First-principles data

r2SCAN on HSE06 geometries run on monoclinic HfO2, yttrium–nitrogen defect pair (Y_{Hf}–N_{O}), charge -1, spin 1/2, on the O site with 4 Hf at a mean 2.20 Å, about C1 symmetry, nucleus: Hf with 6 O at 2.04 to 2.30 Å and 1 N at 2.15 Å, 2.15 Å from the atom with the most spin (remark: this charge is never the stable one; the isotropic part lacks core polarization) finished: ¹⁷⁷Hf Fermi contact hyperfine interaction = -19.6 MHz, ¹⁷⁷Hf anisotropic hyperfine parameter b (A∥ = a + 2b) = 0.83 MHz
PBEsol on HSE06 geometries run on ordered Hf0.5Zr0.5O2 [Pc, #7], hafnium-site strontium, polar orthorhombic phase, Hf and Zr in alternate (001) planes, charge -1, spin 1/2, about C1 symmetry, nucleus: Hf with 7 O at 2.03 to 2.26 Å, 2.08 Å from the atom with the most spin (remark: this charge is never the stable one; the isotropic part lacks core polarization) finished: ¹⁷⁷Hf Fermi contact hyperfine interaction = -18.3 MHz, ¹⁷⁷Hf anisotropic hyperfine parameter b (A∥ = a + 2b) = -0.73 MHz
DD-PBE0 on HSE06 geometries run on zircon-type HfSiO4, vacancy–boron defect pair (V_{O}–B_{Si}), charge +2, spin 1/2, about Cs symmetry, nucleus: Hf with 8 O at 2.10 to 2.31 Å, 4.07 Å from the atom with the most spin (remark: the isotropic part lacks core polarization) finished: ¹⁷⁷Hf Fermi contact hyperfine interaction = -7.94 MHz, ¹⁷⁷Hf anisotropic hyperfine parameter b (A∥ = a + 2b) = 0.81 MHz